Relaxed structures from a DFT study of interstitial Zn at the As core of the Frank partial of vacancy type in GaAs (F-43m)

They can include metastable forms and reference structures, such as a clean host or a free molecule. Learned potentials proposed many of the starting structures, and made any amorphous part.

The defect in the dipole's cell (As308Ga308Zn, charge +1, net moment 1 μB), relaxed in r2SCAN:
617
Lattice="21.3215 -21.2769 -1.8854 20.0624 21.2769 1.9412 0 0 16.0337" pbc="T T T"
As 23.98 -11.874 0.047
As 30.835 -11.144 0.018
Ga 26.298 -11.039 0.026
As 26.298 -8.58 0.033
Ga 28.536 -7.593 0.01
As 33.067 -7.406 0.042
Ga 7.859 -6.67 0.042
As 28.508 -5.187 0.024
Ga 24.009 -4.543 0.042
As 7.898 -4.205 0.03
Ga 30.552 -3.864 0.037
Ga 10.263 -3.668 -0.039
Ga 3.351 -2.971 0.027
As 24.099 -2.109 0.04
Ga 29.536 -1.686 0.035
Ga 26.36 -1.218 0.022
As 3.494 -0.484 0.038
As 37.713 -0.346 0.047
As 19.117 -18.34 0.088
Ga 21.505 -17.578 0.087
As 21.597 -15.116 0.068
Ga 23.955 -14.338 0.053
Ga 16.953 -14.104 0.075
As 17.008 -11.64 0.069
Ga 19.353 -10.951 0.064
Ga 12.433 -10.419 0.077
As 19.383 -8.501 0.062
As 12.448 -7.966 0.088
Ga 21.705 -7.756 0.053
Ga 14.816 -7.408 0.061
Ga 35.279 -6.232 0.057
As 21.709 -5.31 0.053
As 14.847 -4.975 0.067
Ga 17.192 -4.342 0.068
As 35.282 -3.713 0.053
Ga 37.643 -2.84 0.056
As 17.247 -1.92 0.09
Ga 19.562 -1.176 0.068
Ga 12.677 -0.795 0.114
As 12.71 1.532 0.859
Ga 9.47 7.689 1.841
As 7.418 6.187 1.925
As 14.109 7.707 1.94
Ga 11.687 11.394 1.928
Ga 27.482 -14.294 2.023
As 27.485 -11.784 2.038
Ga 29.668 -10.558 2.042
As 29.752 -8.105 2.046
Ga 25.155 -7.765 2.04
As 25.152 -5.313 2.043
Ga 27.406 -4.373 2.029
As 31.884 -4.24 2.047
As 4.487 -3.862 2.032
Ga 6.871 -3.227 2.047
As 27.722 -1.943 2.032
Ga 22.993 -1.249 2.049
As 34.068 -0.294 2.041
Ga 4.8 0.302 2.021
Ga 38.954 0.459 2.049
Ga 31.874 0.998 2.03
As 22.983 1.178 2.045
Ga 25.291 1.956 2.032
As 5.014 2.807 1.991
As 32.159 3.478 2.021
Ga 7.453 3.586 2.005
Ga 34.545 4.031 2.022
As 25.296 4.361 2.022
As 18.515 4.528 2.032
Ga 27.644 4.923 2.019
Ga 20.813 5.304 2.019
As 34.658 6.516 2.011
As 27.726 7.354 2.005
As 20.845 7.741 1.995
Ga 30.106 7.854 2.007
Ga 23.161 8.474 1.998
Ga 16.358 8.61 1.977
As 30.127 10.309 1.998
As 23.185 10.915 1.983
As 16.318 11.05 1.955
Ga 25.526 11.588 1.988
Ga 18.624 11.876 1.968
As 25.556 14.033 1.977
As 18.641 14.331 1.956
Ga 20.98 15.103 1.966
As 21.043 17.563 1.957
As 22.697 -18.407 2.092
Ga 17.945 -17.489 2.091
As 25.139 -15.148 2.057
As 18.073 -15.012 2.078
Ga 20.434 -14.277 2.074
As 20.487 -11.814 2.066
As 13.553 -11.345 2.071
Ga 22.823 -11.045 2.054
Ga 15.905 -10.726 2.074
As 22.846 -8.587 2.054
As 15.927 -8.275 2.077
As 8.958 -7.587 2.054
Ga 18.273 -7.629 2.068
Ga 11.308 -6.991 2.063
Ga 31.891 -6.743 2.052
As 18.296 -5.191 2.073
As 11.32 -4.507 2.066
Ga 20.609 -4.457 2.061
Ga 13.732 -4.167 2.087
Ga 34.057 -2.914 2.051
As 20.686 -2.019 2.063
As 13.722 -1.773 2.116
Ga 16.089 -1.094 2.079
As 7.125 -0.73 2.055
As 16.245 1.306 2.081
Ga 18.519 2.098 2.058
Ga 13.977 5.32 2.183
As 11.56 4.872 2.696
As 12.705 1.544 3.381
As 10.853 7.011 3.714
Ga 12.929 8.35 3.93
As 12.902 10.768 3.934
As 15.154 14.274 3.947
As 17.505 17.608 3.949
As 19.971 20.879 3.945
Ga 26.281 -11.04 4.045
As 26.285 -8.578 4.049
As 12.452 -7.951 4.045
Ga 28.504 -7.553 4.043
As 33.073 -7.437 4.05
As 28.49 -5.16 4.047
Ga 30.547 -3.86 4.05
Ga 3.349 -2.968 4.027
Ga 29.533 -1.682 4.021
Ga 26.361 -1.222 4.046
As 3.493 -0.481 3.999
Ga 1.159 0.398 3.993
As 30.533 0.508 4.038
Ga 35.362 0.522 4.037
As 26.391 1.157 4.046
Ga 21.853 2.02 4.047
Ga 15.042 2.135 4.008
As 35.624 3.051 4.03
Ga 3.771 3.651 3.975
As 28.734 4.118 4.043
As 21.903 4.453 4.032
Ga 31.124 4.476 4.037
Ga 24.214 5.191 4.04
As 31.215 6.932 4.017
Ga 33.58 7.474 4.019
As 24.272 7.619 4.002
As 17.452 7.792 3.996
Ga 26.613 8.267 3.988
Ga 19.748 8.592 4.004
As 26.642 10.699 3.987
As 19.753 11.037 3.979
Ga 29.018 11.232 4
Ga 15.147 11.803 3.959
Ga 22.078 11.791 3.985
As 22.115 14.245 3.973
Ga 24.467 14.946 3.983
Ga 17.473 15.142 3.958
Ga 19.874 18.402 3.956
As 19.117 -18.341 4.097
Ga 21.505 -17.582 4.098
As 21.594 -15.119 4.08
Ga 23.951 -14.342 4.069
Ga 16.953 -14.11 4.081
As 23.969 -11.878 4.062
As 17.009 -11.646 4.075
Ga 19.354 -10.953 4.072
Ga 12.441 -10.405 4.06
As 19.385 -8.502 4.071
Ga 21.707 -7.758 4.06
Ga 14.818 -7.392 4.091
Ga 7.862 -6.662 4.062
Ga 35.278 -6.245 4.062
As 21.712 -5.311 4.063
As 14.843 -4.956 4.11
Ga 24.013 -4.546 4.051
Ga 17.189 -4.331 4.077
As 7.902 -4.191 4.069
As 35.281 -3.721 4.051
Ga 37.64 -2.842 4.063
As 24.099 -2.111 4.056
As 17.244 -1.909 4.071
Ga 19.558 -1.168 4.057
Ga 12.687 -0.78 4.125
As 37.712 -0.347 4.052
Ga 8.242 0.078 4.143
As 19.549 1.264 4.089
As 8.546 2.588 4.053
As 15.189 4.523 4.096
Ga 17.451 5.362 4.051
Ga 10.268 -3.667 4.169
Ga 10.976 3.127 4.289
As 10.345 -1.24 4.81
Ga 28.608 1.83 4.8
Ga 9.543 7.391 5.811
As 9.59 9.927 5.843
As 7.358 6.158 5.901
As 14.007 7.539 5.947
Ga 11.686 11.349 5.936
As 27.496 -11.798 6.04
Ga 29.713 -10.637 5.971
As 29.771 -8.162 6.013
Ga 31.889 -6.756 6.045
As 4.467 -3.858 6.038
As 27.737 -1.933 6.05
As 34.127 -0.327 6.048
Ga 4.663 0.333 6.024
Ga 31.933 0.877 6.039
As 22.934 1.169 6.05
Ga 25.214 1.917 6.039
As 4.95 2.818 5.991
As 32.157 3.413 6.029
Ga 7.36 3.609 6.014
Ga 34.531 4.022 6.033
As 25.334 4.344 6.028
Ga 27.667 5.059 6.025
Ga 20.815 5.295 6.045
As 34.657 6.507 6.025
As 27.712 7.454 6.012
As 20.864 7.736 6.003
Ga 30.11 7.874 6.015
Ga 16.263 8.529 5.989
Ga 23.176 8.48 6.006
As 30.136 10.325 6.007
As 23.192 10.919 5.991
As 16.288 10.991 5.966
Ga 25.537 11.575 5.997
Ga 18.599 11.849 5.978
As 25.563 14.027 5.99
As 18.629 14.311 5.965
Ga 20.971 15.095 5.973
As 21.04 17.557 5.962
As 22.694 -18.406 6.109
Ga 17.944 -17.488 6.099
As 25.145 -15.148 6.074
As 18.071 -15.011 6.088
Ga 20.432 -14.278 6.085
Ga 27.497 -14.304 6.05
As 20.485 -11.814 6.077
As 13.543 -11.324 6.077
Ga 22.819 -11.044 6.068
Ga 15.904 -10.74 6.081
As 22.843 -8.586 6.066
As 15.93 -8.295 6.082
Ga 25.151 -7.763 6.056
As 8.978 -7.59 6.062
Ga 18.271 -7.631 6.076
Ga 11.361 -7.106 6.075
As 25.15 -5.311 6.057
As 18.29 -5.193 6.079
As 11.409 -4.675 6.082
Ga 20.603 -4.461 6.067
Ga 27.4 -4.358 6.052
As 31.886 -4.246 6.051
Ga 13.738 -4.009 6.099
Ga 6.833 -3.184 6.062
Ga 34.072 -2.935 6.056
As 20.655 -2.025 6.07
As 13.845 -1.553 6.138
Ga 22.968 -1.258 6.057
Ga 16.197 -1.031 6.086
As 6.919 -0.649 6.081
Ga 38.961 0.456 6.058
As 16.038 1.374 6.124
Ga 18.378 2.115 6.076
As 18.514 4.539 6.074
Ga 13.902 5.087 6.076
As 12.126 3.414 6.394
As 10.378 -1.196 7.339
Ga 28.608 1.831 7.273
As 10.707 6.886 7.837
Ga 12.838 8.225 7.938
As 12.878 10.683 7.938
Ga 28.531 -7.592 8.027
As 28.505 -5.186 8.041
As 7.916 -4.186 8.043
Ga 10.276 -3.631 7.982
Ga 3.353 -2.962 8.043
Ga 26.356 -1.215 8.042
Ga 8.33 0.196 7.955
Ga 1.161 0.398 8.031
As 30.532 0.508 8.038
As 26.391 1.163 8.034
As 8.584 2.82 8.024
As 35.624 3.047 8.037
Ga 3.766 3.653 7.997
As 28.733 4.124 8.012
As 21.917 4.451 8.046
Ga 31.124 4.477 8.018
Ga 24.223 5.191 8.019
As 31.216 6.933 8.017
Ga 33.577 7.488 8.023
As 24.273 7.62 8.015
As 17.456 7.788 7.987
Ga 26.614 8.266 8.034
Ga 19.751 8.589 7.995
As 26.643 10.698 8.013
As 19.754 11.035 7.983
Ga 29.016 11.232 8.01
Ga 15.116 11.772 7.96
Ga 22.079 11.791 7.991
As 22.113 14.245 7.98
As 15.144 14.256 7.954
Ga 24.462 14.949 7.986
Ga 17.466 15.134 7.965
As 17.505 17.605 7.956
Ga 19.878 18.404 7.964
As 19.994 20.882 7.954
As 19.113 -18.34 8.106
Ga 21.499 -17.578 8.108
As 21.597 -15.116 8.09
Ga 23.955 -14.338 8.081
Ga 16.955 -14.106 8.093
As 23.978 -11.875 8.069
As 17.009 -11.642 8.087
Ga 19.354 -10.952 8.082
Ga 26.297 -11.044 8.053
Ga 12.435 -10.415 8.092
As 26.295 -8.583 8.054
As 19.383 -8.501 8.08
As 12.45 -7.959 8.103
Ga 21.704 -7.756 8.071
Ga 14.815 -7.394 8.074
As 33.07 -7.435 8.051
Ga 7.868 -6.657 8.057
Ga 35.276 -6.247 8.069
As 21.708 -5.309 8.071
As 14.844 -4.957 8.075
Ga 24.007 -4.543 8.06
Ga 17.189 -4.327 8.083
Ga 30.549 -3.864 8.054
As 35.281 -3.723 8.067
Ga 37.64 -2.844 8.071
As 24.096 -2.108 8.058
As 17.235 -1.904 8.107
Ga 29.534 -1.685 8.052
Ga 19.552 -1.17 8.086
Ga 12.69 -0.592 8.116
As 3.497 -0.476 8.053
As 37.711 -0.349 8.063
Ga 35.361 0.52 8.06
As 19.555 1.261 8.051
Ga 21.857 2.018 8.055
Ga 10.706 4.377 8.117
As 15.118 4.525 8.115
Ga 17.393 5.36 8.079
Ga 14.941 2.123 8.233
As 12.588 1.743 8.911
Ga 9.481 7.584 9.805
As 14.099 7.672 9.943
As 9.537 10.045 9.897
Ga 11.688 11.355 9.931
Ga 29.688 -10.589 10.029
As 29.76 -8.13 10.045
Ga 27.405 -4.372 10.045
As 4.502 -3.846 10.044
Ga 6.89 -3.19 10.042
As 27.72 -1.942 10.048
As 7.169 -0.676 10.025
Ga 4.811 0.307 10.031
Ga 31.874 0.998 10.046
Ga 25.29 1.957 10.049
As 4.968 2.811 10.014
As 32.16 3.477 10.037
Ga 7.362 3.61 10
Ga 34.546 4.031 10.039
As 25.296 4.362 10.043
Ga 27.644 4.923 10.038
Ga 20.818 5.307 10.048
As 7.373 6.185 9.954
As 34.66 6.515 10.028
As 27.728 7.355 10.022
As 20.851 7.745 10.011
Ga 30.108 7.854 10.024
Ga 23.166 8.479 10.014
Ga 16.346 8.599 9.981
As 30.13 10.309 10.015
As 23.191 10.922 9.999
As 16.312 11.038 9.969
Ga 25.532 11.597 10.005
Ga 18.619 11.873 9.982
As 25.565 14.044 9.993
As 18.64 14.327 9.972
Ga 20.98 15.105 9.982
As 21.045 17.564 9.973
As 22.69 -18.408 10.114
Ga 17.945 -17.49 10.11
As 25.143 -15.15 10.088
As 18.073 -15.012 10.097
Ga 20.434 -14.278 10.095
Ga 27.492 -14.303 10.07
As 20.487 -11.815 10.085
As 27.492 -11.793 10.063
As 13.553 -11.344 10.085
Ga 22.823 -11.046 10.075
Ga 15.904 -10.723 10.088
As 22.845 -8.587 10.072
As 15.926 -8.272 10.087
Ga 25.154 -7.765 10.059
As 8.962 -7.586 10.066
Ga 18.272 -7.625 10.083
Ga 11.311 -6.983 10.077
Ga 31.892 -6.755 10.054
As 25.151 -5.313 10.06
As 18.293 -5.186 10.086
As 11.323 -4.498 10.08
Ga 20.607 -4.454 10.077
As 31.886 -4.25 10.056
Ga 13.729 -4.125 10.083
Ga 34.057 -2.918 10.063
As 20.681 -2.017 10.079
As 13.695 -1.725 10.095
Ga 22.989 -1.247 10.066
Ga 16.072 -1.076 10.103
As 34.067 -0.297 10.056
Ga 38.952 0.458 10.065
As 22.982 1.18 10.06
As 16.248 1.32 10.106
Ga 18.518 2.1 10.078
As 18.524 4.53 10.069
Ga 13.989 5.279 10.123
As 11.57 4.756 10.483
As 12.757 1.469 11.442
As 10.861 6.895 11.676
Ga 12.908 8.303 11.926
As 12.895 10.735 11.942
Ga 28.512 -7.562 12.043
Ga 3.35 -2.97 12.039
Ga 29.535 -1.685 12.033
As 3.492 -0.485 12.005
Ga 1.159 0.397 12.005
Ga 15.047 2.131 12.04
As 8.534 2.56 12.009
As 35.623 3.05 12.048
Ga 3.759 3.649 12.006
As 31.216 6.932 12.034
Ga 33.581 7.474 12.035
As 24.272 7.62 12.02
As 17.445 7.793 12.005
Ga 26.614 8.268 12.004
Ga 19.744 8.591 12.014
As 26.644 10.701 12.002
As 19.753 11.039 11.993
Ga 29.02 11.233 12.014
Ga 15.137 11.791 11.97
Ga 22.08 11.795 11.999
As 15.151 14.265 11.961
As 22.121 14.251 11.988
Ga 24.475 14.957 11.998
Ga 17.47 15.138 11.973
As 17.503 17.605 11.964
Ga 19.872 18.401 11.971
As 19.968 20.878 11.96
As 19.118 -18.341 12.117
Ga 21.507 -17.583 12.121
As 21.597 -15.119 12.101
Ga 23.954 -14.343 12.092
Ga 16.951 -14.109 12.098
As 23.974 -11.878 12.081
As 17.007 -11.644 12.091
Ga 19.353 -10.952 12.088
Ga 26.287 -11.04 12.063
Ga 12.44 -10.407 12.074
As 26.289 -8.579 12.065
As 19.383 -8.502 12.086
As 12.451 -7.954 12.057
Ga 21.706 -7.756 12.077
Ga 14.815 -7.388 12.097
As 33.074 -7.432 12.057
Ga 7.858 -6.67 12.069
Ga 35.279 -6.24 12.073
As 21.711 -5.311 12.078
As 28.495 -5.167 12.055
As 14.84 -4.951 12.104
Ga 24.012 -4.545 12.067
Ga 17.188 -4.333 12.093
As 7.897 -4.202 12.064
Ga 30.55 -3.863 12.058
As 35.282 -3.718 12.065
Ga 37.641 -2.84 12.078
As 24.099 -2.11 12.07
As 17.239 -1.91 12.084
Ga 19.555 -1.169 12.075
Ga 26.361 -1.223 12.063
As 37.712 -0.346 12.068
As 30.534 0.506 12.055
Ga 35.362 0.522 12.052
As 26.392 1.156 12.063
As 19.559 1.263 12.103
Ga 21.859 2.02 12.065
Ga 10.986 3.03 12.114
As 28.736 4.117 12.06
As 15.137 4.524 12.108
As 21.904 4.453 12.059
Ga 31.125 4.476 12.054
Ga 24.214 5.193 12.062
Ga 17.415 5.362 12.069
Ga 10.262 -3.682 12.186
Ga 12.679 -0.826 12.162
Ga 8.24 0.058 12.153
As 10.335 -1.268 12.84
Ga 28.609 1.828 12.817
Ga 9.588 7.358 13.804
As 9.6 9.924 13.841
As 7.401 6.112 13.936
Ga 11.684 11.355 13.937
Ga 29.719 -10.629 13.97
As 29.773 -8.154 14.022
As 6.879 -0.727 14.049
Ga 4.651 0.315 14.035
As 4.968 2.8 14.003
As 32.157 3.413 14.046
Ga 7.401 3.541 14.001
As 25.337 4.343 14.046
Ga 27.67 5.058 14.042
As 34.656 6.508 14.042
As 27.712 7.454 14.029
As 14.027 7.605 13.972
As 20.855 7.735 14.017
Ga 30.11 7.874 14.031
Ga 23.17 8.477 14.021
Ga 16.283 8.562 13.999
As 30.136 10.325 14.023
As 23.187 10.916 14.006
As 16.297 11.016 13.982
Ga 25.533 11.571 14.012
Ga 18.606 11.86 13.992
As 25.559 14.022 14.004
As 18.633 14.319 13.981
Ga 20.974 15.097 13.987
As 21.041 17.559 13.976
As 22.711 -18.407 14.127
Ga 17.943 -17.488 14.117
As 25.163 -15.153 14.09
As 18.069 -15.009 14.105
Ga 20.43 -14.276 14.101
Ga 27.524 -14.315 14.061
As 20.485 -11.813 14.093
As 27.507 -11.804 14.053
As 13.541 -11.324 14.093
Ga 22.819 -11.042 14.083
Ga 15.902 -10.737 14.095
As 22.845 -8.584 14.081
As 15.927 -8.293 14.093
Ga 25.153 -7.76 14.069
As 8.971 -7.595 14.076
Ga 18.27 -7.634 14.091
Ga 11.357 -7.123 14.09
Ga 31.891 -6.751 14.056
As 25.152 -5.309 14.071
As 18.29 -5.197 14.093
As 11.407 -4.698 14.095
Ga 20.603 -4.463 14.083
Ga 27.406 -4.365 14.064
As 31.886 -4.242 14.064
Ga 13.744 -4.057 14.112
As 4.449 -3.882 14.053
Ga 6.814 -3.239 14.06
Ga 34.073 -2.933 14.072
As 20.658 -2.027 14.084
As 27.74 -1.938 14.062
Ga 22.97 -1.259 14.073
Ga 16.199 -1.054 14.111
As 34.128 -0.326 14.065
Ga 38.963 0.457 14.074
Ga 31.933 0.877 14.056
As 22.938 1.167 14.068
As 16.068 1.356 14.125
Ga 25.218 1.915 14.057
Ga 18.403 2.113 14.092
Ga 34.531 4.022 14.05
As 11.567 4.362 14.087
As 18.485 4.539 14.092
Ga 13.911 5.17 14.094
Ga 20.795 5.296 14.063
As 13.853 -1.614 14.151
Ga 28.61 1.831 15.289
Ga 10.971 2.313 15.338
As 10.336 -1.238 15.368
As 10.766 7.219 15.9
Ga 8.187 0.048 15.979
Ga 1.163 0.398 16.048
As 8.542 2.55 16.003
Ga 3.794 3.646 16.014
As 28.735 4.124 16.029
Ga 31.125 4.478 16.035
Ga 24.221 5.19 16.032
As 31.215 6.934 16.034
Ga 33.576 7.489 16.04
As 24.269 7.618 16.03
As 17.443 7.787 16.006
Ga 26.611 8.263 16.05
Ga 12.914 8.379 15.967
Ga 19.743 8.581 16.013
As 26.638 10.694 16.028
As 12.905 10.794 15.96
As 19.747 11.028 16
Ga 29.011 11.229 16.026
Ga 15.147 11.824 15.979
Ga 22.071 11.782 16.008
As 22.103 14.234 15.996
As 15.156 14.292 15.972
Ga 24.45 14.93 16.002
Ga 17.478 15.152 15.982
As 17.511 17.617 15.972
Ga 19.883 18.409 15.98
As 19.998 20.885 15.97
As 30.533 0.507 16.055
Ga 35.363 0.521 16.078
As 26.394 1.16 16.051
As 19.563 1.256 16.07
Ga 21.863 2.016 16.073
As 35.623 3.048 16.054
As 21.914 4.449 16.056
Ga 17.345 5.357 16.091
Ga 15.024 2.137 16.206
As 15.031 4.537 16.153
Zn 10.973 4.913 16.406
